Computed values

With r2SCAN, we obtain for an O atom (bonded to 1 In and 2 Ga; 3.39 Å from the defect) at an O vacancy holding one H (charge +1; as H on metal; the missing O was bonded to 3 Ga; nearest metals Ga at 1.7 Å, Ga at 1.9 Å, Ga at 2.0 Å, Zn at 3.5 Å and Zn at 3.5 Å) in a-InGaZnO (In:Ga:Zn = 1:3:2) (remark: such values missed their lab check; a learned potential made the glass; the sign means little, as η is near 1) a quadrupole coupling C_Q of ¹⁷O of 3.67 MHz and a field-gradient asymmetry η of 0.98.
Calculations on an O atom (bonded to 1 In, 1 Ga and 2 Zn; 3.49 Å from the defect) at interstitial H (charge -1; as H on metal; nearest metals Ga at 1.6 Å, In at 2.2 Å, Zn at 3.2 Å, Zn at 3.3 Å and Zn at 3.3 Å) in amorphous In-Ga-Zn oxide (In:Ga:Zn = 3:1:2) with r2SCAN (remark: such values missed their lab check; a learned potential made the glass; usually not the lowest form at this charge) yield a quadrupole coupling C_Q of ¹⁷O of 2.83 MHz and a field-gradient asymmetry η of 0.38.
Calculations on an O atom (bonded to 2 In and 1 Ga at 1.89 to 2.14 Å) in amorphous InGaZnO4 of low density (5.24 g/cm³) (defect-free, quenched sample 1) with r2SCAN (remark: such values missed their lab check; a learned potential made the glass) yield a quadrupole coupling C_Q of ¹⁷O of 4.84 MHz and a field-gradient asymmetry η of 0.37.
With LAK on r2SCAN geometries, we obtain for an O atom (bonded to 4 In; 3.25 Å from the defect) at an O vacancy holding one H (charge +1; as H on metal; the missing O was bonded to 2 In, 1 Ga and 1 Zn; nearest metals Ga at 1.9 Å, Zn at 2.5 Å, In at 2.7 Å, In at 3.1 Å and In at 3.6 Å) in a-InGaZnO (In:Ga:Zn = 3:2:1) (remark: such values missed their lab check; a learned potential made the glass) a quadrupole coupling C_Q of ¹⁷O of 2.26 MHz.
With HSE06 on r2SCAN geometries, we obtain for an O atom (of a hydroxyl; neighbours In at 2.23 Å (which has 6 O), In at 2.28 Å (6 O), In at 2.38 Å (6 O), In at 2.58 Å (6 O); H at 0.970 Å; 0.97 Å from the defect) at interstitial H (charge +1; as a hydroxyl; nearest metals In at 2.5 Å, In at 2.5 Å, In at 2.6 Å, In at 2.7 Å and In at 2.8 Å) in amorphous-phase In2O3 (remark: such values missed their lab check; a learned potential made the glass) a quadrupole coupling C_Q of ¹⁷O of -4.75 MHz and a field-gradient asymmetry η of 0.09.
With r2SCAN, we obtain for an O atom (of a hydroxyl; neighbours Zn at 1.96 Å (which has 5 O), Zn at 2.05 Å (4 O), In at 2.25 Å (5 O); H at 0.976 Å; 0.98 Å from the defect) at interstitial H (charge +1; as a hydroxyl; nearest metals Zn at 2.3 Å, Zn at 2.5 Å, In at 2.7 Å, Zn at 2.7 Å and In at 2.9 Å) in a-In-Zn-O (cation ratio In:Zn = 1:1) (remark: such values missed their lab check; a learned potential made the glass; includes a lasting rearrangement of the glass) a quadrupole coupling C_Q of ¹⁷O of -5.54 MHz and a field-gradient asymmetry η of 0.47.
With r2SCAN with semicore states, we obtain for an O atom (bonded to 1 In and 3 Zn at 1.96 to 2.22 Å) in a-InGaZnO (In:Ga:Zn = 5:1:6) (defect-free, quenched sample 3) (remark: such values missed their lab check; a learned potential made the glass) a quadrupole coupling C_Q of ¹⁷O of -1.28 MHz.
With HSE06 on r2SCAN geometries, we obtain for an O atom (bonded to 2 Ga and 2 Zn at 1.92 to 2.01 Å) in a-InGaZnO (In:Ga:Zn = 1:3:6) (defect-free, quenched sample 4) (remark: such values missed their lab check; a learned potential made the glass) a quadrupole coupling C_Q of ¹⁷O of 3.02 MHz.